Crystal  Symmetry  System  Method  Remark  Result
dissociative electron attachment to gas-phase HfHCl3 yielding HfHCl2⁻ + Cl  -  -  CCSD(T)//ωB97X-D3(BJ)  not checked against measurements  reaction threshold energy from thermochemistry at 0 K 4.19 eV
hexagonal GaN (P63mc) in which Ge substitutes for 2.08% of the Ga (dopant concentration 9.2×10²⁰ cm⁻³)  -  periodic array of neutral dopants, at the undoped r2SCAN lattice, no spin-orbit coupling  TASK on r2SCAN geometries  not checked against measurements  EF relative to the CB edge (undoped host, rigid bands, equal number of added electrons) 1.155 eV; N(EF) of the undoped host with rigid bands filled to the same electron concentration 1.6e+21 per eV per cm³
amorphous Ga2O3  -  O vacancy (charge +1; the missing O was bonded to 3 Ga; nearest metals Ga at 1.7 Å, Ga at 2.5 Å, Ga at 2.6 Å, Ga at 3.6 Å and Ga at 3.6 Å)  LAK on r2SCAN geometries  not checked against measurements; a learned potential made the glass; this form is never the stable one in HSE06  rms width of the whole ESR spectrum from In, Ga and H hyperfine coupling 179.0 mT; standard deviation of the full EPR spectrum due to In, Ga and H hyperfine splittings excluding the largest-contributing nucleus 4.4 mT; participation ratio (PR) of the spin density as a fraction of a roughly 180-atom cell 0.018
a free-standing (110) film of 6 cation layers cut from tetragonal (P42/nmc) HfO2  -  indexed on a 3.6 × 3.6 × 5.2 Å cell, with 1 H2O taken up on each face per 26 Å² cell  r2SCAN on r2SCAN+rVV10 geometries  not checked against measurements; it may have no barrier to the lower form; only metastable  energy with respect to the bulk monoclinic (P21/c) phase and isolated H2O at 0 K 358.2 meV per cation
two-atom system of uncharged F and Al in free space  -  lowest electronic state found, the interaction energy over the bare nuclei's repulsion  scalar-relativistic r2SCAN  not checked against measurements  φ(r = 0.35 Å) 0.169; φ(r = 0.4 Å) 0.136; φ(r = 0.45 Å) 0.111; φ(r = 0.5 Å) 0.0917; φ(r = 0.6 Å) 0.0661; φ(r = 0.7 Å) 0.0508
Cl at the Cu Σ3 (112)[1-10] symmetric tilt GB (fcc)  -  one solute atom per 0.63 nm²  DFT-PBEsol  only its sign in r2SCAN was checked against measurements  Rice-Wang change in cleavage work per impurity atom (negative when embrittling), impurity left in place on cleavage -2.76 eV
decomposition of surface-bound CH2CHO to surface-bound CH2CO and hydrogen adatom on Ir(111)  -  -  harmonic transition-state theory on optB88-vdW//rev-vdW-DF2  the same calculation in rev-vdW-DF2 missed its lab check on barriers  log10(kf/s⁻¹) at 200 °C 11.1; log10(kf/s⁻¹) at 300 °C 11.4; log10(kf/s⁻¹) at 400 °C 11.6; log10 of the reverse rate coefficient in s⁻¹ per surface site at 300 °C, for unit coverages of the reacting species 8.0
CuAl2  I4/mcm  free-standing 1.84 nm thick (110) film, 17 atomic layers, both faces Al-terminated and cut 1.35 Å above the next Al layer, with 4.9 F atoms/nm² adsorbed in an ordered layer on the top face, 300 K, current along [001], by projection on atomic spheres  DFT-r2SCAN  -  layer-resolved ballistic conductance fraction (layer 12 from the top, Al plane) 2.9 %; layer-resolved ballistic conductance fraction (layer 13 from the top, Al plane) 5.7 %; layer-resolved ballistic conductance fraction (layer 14 from the top, Al plane) 2.5 %; layer-resolved ballistic conductance fraction (layer 15 from the top, Cu plane) 14.2 %; layer-resolved ballistic conductance fraction (layer 16 from the top, Al plane) 2.4 %; layer-resolved ballistic conductance fraction (layer 17 from the top, Al plane) 5.9 %
HCOOH/Ge(100)-(2×1)-H (one H bonded to each dimer atom)  -  coverage 0.78 per nm², intact  ωB97M-V//r2SCAN+rVV10  not checked against measurements  adsorbate binding energy Eb (more negative = stronger binding) -0.37 eV
Cl interstitial in low-density amorphous InGaZnO4 (5.53 g/cm³)  -  charge -1, as a chloride ion, with Cl bonded to Ga at 2.45 Å, In at 2.65 Å, In at 2.98 Å  DFT-r2SCAN  a learned potential made the glass  highest harmonic vibrational frequency of the defect atoms (host fixed) 227 cm⁻¹; Bader charge of that Cl -0.68 e
two-atom system of uncharged B and Pt in free space  -  lowest electronic state found, spin-unrestricted  scalar-relativistic r2SCAN  -  number of unpaired electrons (nα − nβ) at r = 0.2 Å 3; number of unpaired electrons (nα − nβ) at r = 0.25 Å 3; number of unpaired electrons (nα − nβ) at r = 0.3 Å 1; number of unpaired electrons (nα − nβ) at r = 0.35 Å 1; number of unpaired electrons (nα − nβ) at r = 0.4 Å 1; number of unpaired electrons (nα − nβ) at r = 0.45 Å 1
Cu on S's site in free-standing monolayer 2H-MoS2  -  -  rev-vdW-DF2  such values missed their lab check  transition level ε(+/0) measured from the VBM 0.55 eV; transition level ε(+/0) measured down from the CBM 1.18 eV; (+1/0) charge transition level relative to the vacuum level -5.61 eV; transition level ε(0/-) measured from the VBM 1.53 eV; transition level ε(0/-) measured down from the CBM 0.19 eV; (0/-1) charge transition level relative to the vacuum level -4.63 eV
acetone adsorbed on bare NiSi(010), in the setting Pnma, whose b is the shortest axis  -  coverage 0.89 per nm², intact  rev-vdW-DF2  not checked against measurements; the thin slab distorts; the surface is metastable, as it has a lower form  adsorbate binding energy Eb (more negative = stronger binding) -2.09 eV
Si3N4(0001) (β phase, clean surface)  -  band of the N-C stretch of CH2 bonded to C and N (mixed with the rock of CH3 bonded to C; the 3rd highest in wavenumber of 3 such; one mode per cell) at the reacting site after the step Hf(NEtMe)4 → Hf(NEtMe)3* + NEtMe*, 1.5 nm² cell  DFT-PBEsol  not checked against measurements; the product may have lower forms  IIR per cell (E ⊥ surface) 2.9 km/mol
amorphous GaZnO_x (Ga/Zn = 1/2)  -  O atom (bonded to 2 Ga and 2 Zn; 3.21 Å from the defect) at an O vacancy (charge +2; the missing O was bonded to 2 Ga and 2 Zn; nearest metals Ga at 2.1 Å, Zn at 2.4 Å, Zn at 2.8 Å, Ga at 3.0 Å and Zn at 3.4 Å)  LAK on r2SCAN geometries  such values missed their lab check; a learned potential made the glass; includes a lasting rearrangement of the glass  ¹⁷O QCC (C_Q) -4.13 MHz
gaseous Ru(EtCp)Et(CO)2  -  name: dicarbonyl(ethyl)(ethylcyclopentadienyl)ruthenium  ωB97X-D3(BJ)  -  shortest center-to-ligand Ru-C distance 1.864 Å; longest centre–ligand distance r_max(Ru–C) 2.261 Å; smallest ∠(C–Ru–C) 86 degrees; largest angle subtended at Ru by two C atoms 92 degrees; smallest C-Ru-EtCp angle 120 degrees; largest C-Ru-EtCp angle 130 degrees
a free-standing (001) film of 6 cation layers cut from brookite (Pbca) TiO2  -  indexed on a 9.2 × 5.4 × 5.1 Å cell, bare  r2SCAN+rVV10  not checked against measurements; these methods wrongly put other TiO2 phases below rutile  energy with the rutile-structured bulk (P42/mnm) taken as zero 348.8 meV per cation; E_rel of the parent bulk (ref. bulk rutile, P42/mnm) -15.8 meV per cation
SiMe3Cl adsorbed on Ru(0001), with a quarter layer of O in hcp hollows (2×2)  -  coverage 0.99 per nm², intact  r2SCAN+rVV10  at best metastable, as a reacted form is lower in r2SCAN+rVV10  surface deformation energy 0.03 eV; deformation energy of the adsorbate 0.09 eV; interaction term of the adsorption energy, with adsorbate and surface in their deformed geometries -1.12 eV; ΔEc,nl on adsorption (nonlocal dispersion term) -0.49 eV
amorphous SiO2 with a surface OH density of 4.1 nm⁻²  -  band of the antisymmetric Si-O stretch of O bonded to two Si (one mode per cell) at the reacting site after the step O-SiHCl2* + H2O → O-SiHCl(OH)* + HCl (earlier: SiHCl3 binds at O-H and loses Cl as HCl), 1.5 nm² cell  r2SCAN+rVV10  such values missed their lab check in r2SCAN+rVV10; one small patch, and a learned potential made the glass; the product may have lower forms  harmonic normal-mode frequency 1113 cm⁻¹; harmonic frequency ω of the deuterated analog (D for H) 1109 cm⁻¹
zinc-blende aluminium arsenide  -  C_As–V_As complex, in its lowest form at each charge  DFT-HSE06  the pair may not be bound; it may have changed its form; not checked against measurements  defect level (0/-2) above Ev with -2% biaxial strain in the (001) plane, in the energetically preferred orientation 1.414 eV; thermodynamic transition level (0/-2) relative to the valence band maximum, uniaxial stress along [110] giving -1% strain, energetically preferred orientation 1.592 eV
an extra Rh atom in amorphous W4N  -  relaxed from the largest voids, mean over sites  DFT-r2SCAN  this method missed its lab check; a learned potential made the glass; single hops understate the barrier to diffusion  minimum migration energy for one hop 1.98 eV; solution energy at the saddle point of the lowest-barrier hop, relative to bulk Rh 2.36 eV
adsorbate-free Al (111) facet  -  Cl atom (in Cl2MoO2; bonded to Mo) of reacted MoO2Cl2 (split into ClMo (on Al), 2 × O (on Al) and Cl (on Al)), coverage 0.91 per nm²  r2SCAN ΔSCF on r2SCAN+rVV10 geometries  its lab check passed, but had no case like this; other products may be lower  Cl 2p3/2 core-level binding energy relative to EF (calibrated against one experimental peak) 198.16 eV
an isolated pair of neutral Si and Cs atoms  -  lowest electronic state found, the interaction energy over the bare nuclei's repulsion  scalar-relativistic r2SCAN  not checked against measurements  φ(r = 0.6 Å) 0.0456; φ(r = 0.7 Å) 0.0324; φ(r = 0.8 Å) 0.0234; φ(r = 0.9 Å) 0.0175; φ(r = 1 Å) 0.0135; φ(r = 1.1 Å) 0.0106
gas-phase dissociative ionization e⁻ + ZnMe(OSiH3) → Zn(OSiH3)⁺ + CH3 + 2 e⁻  -  -  r2SCAN-D4//ωB97X-D3(BJ)  not checked against measurements  reaction threshold energy from thermochemistry at 0 K 11.96 eV
amorphous In-Ga-Zn-O (In:Ga:Zn = 3:2:1)  -  Zn atom (bonded to 4 O; 3.94 Å from the defect) at interstitial H (charge -1; as a hydroxyl; nearest metals Zn at 2.3 Å, In at 2.5 Å, Ga at 2.6 Å, In at 2.8 Å and In at 3.4 Å)  LAK on r2SCAN geometries  such values missed their lab check; a learned potential made the glass; it may ionize in a larger cell; metals trap two of the electrons, and in HSE06 such forms are almost never as stable as charge +1; the sign means little, as η is near 1  C_Q (e²qQ/h) of ⁶⁷Zn 34.9 MHz
a shorted capacitor of polar (Pca21) Hf0.5Zr0.5O2 (111) between Ru(0001) electrodes  -  6 cation planes thick, ordered alloy, hcp Ru strained to fit the film, abrupt single-domain model, polarization counted from cubic fluorite, with 1/2 O added for each outermost cation at its top interface, polarized toward the top interface  TASK on r2SCAN+rVV10 geometries  not checked against measurements  Δ(E_CBM − EF) at the top interface relative to the stoichiometric termination 0.48 eV
the gas-phase reaction Ga(OtBu)3 + H2S → Ga(OtBu)2(SH) + tBuOH  -  -  CCSD(T)//PBE0-D3(BJ)  not checked against measurements  reaction enthalpy at 298 K -21.1 kJ/mol
Cl on O's site in amorphous In-Ga-Zn oxide (In:Ga:Zn = 2:2:1)  -  at an O site originally bonded to In at 2.12 Å, Zn at 2.13 Å, In at 2.19 Å, In at 2.25 Å  HISS  a learned potential made the glass; not checked against measurements; one site in one model; includes a lasting rearrangement of the glass  transition level ε(+/-) measured down from the CBM -0.83 eV
SiN(C(CH3)(NCH3))(CH3) adsorbed on Ni(111)  -  -  rev-vdW-DF2  -  net atoms-in-molecules (AIM) charge of the adsorbate 0.58 e; ΔWF on adsorption, 0.85 nm² per adsorbate -2.12 eV; upper end of the adsorbate's harmonic vibrational spectrum 3078 cm⁻¹
pentatitanium trisilicide  P6_3/mcm  vacancy-mediated migration of sodium, on Ti's site, paired with a vacancy of Ti, rich limits set by the pure elements or spontaneous vacancies, ignoring other compounds  PBEsol on r2SCAN geometries  the same calculation in r2SCAN missed its lab check; diffusion in real samples may be far faster  activation energy of diffusion with equilibrium vacancies, Ti-rich 5.58 eV; activation energy of diffusion with equilibrium vacancies, Si-rich 4.23 eV
wurtzite aluminium nitride  -  O_N–V_Al complex, in its lowest form at each charge  DFT-r2SCAN  not checked against measurements  relaxation volume for q = -2, EF at the VBM 3.2 Å3; charge-state -2 relaxation volume, Fermi level pinned to the conduction band edge -10.2 Å3; gradient of formation energy against tensile biaxial strain, (001) plane, charge -2, p-type limit (EF at VBM) -323 meV/%; minimum ∂E_form/∂ε over orientations, uniaxial tension along [100] with lateral relaxation, charge state -2, Fermi level at Ev -121 meV/%; max. dE_f/dε over orientations (uniaxial stress ∥ [100], tensile ε > 0, q = -2, EF = E_VBM) -104 meV/%
silicon (100) surface in the 2×1 reconstruction with one chlorine atom bonded to each dimer atom  -  C atom (in C4H10Al; bonded to 3 H and C; one of 2 alike) of reacted AlEt3 (split into C4H10AlCl (with Cl from the slab, with no bond to the surface) and C2H5 (on Si)), coverage 0.85 per nm²  r2SCAN on r2SCAN+rVV10 geometries  other products may be lower  C Bader charge (ground state) -0.01 e; Bader charge of C with the core hole (hole charge included) -1.11 e; change in adsorbate Bader electron population from the ground state to the core-hole state (overestimates electron transfer) 0.10